Calculated properties

Li$_{2}$MoBr$_{6}$ [R$\bar{3}$, #148] / r²SCAN+U+rVV10 / effective mass of conduction electrons within the a–b plane: 1.3 m_0 / electron mass parallel to the c-axis: 0.97 m_0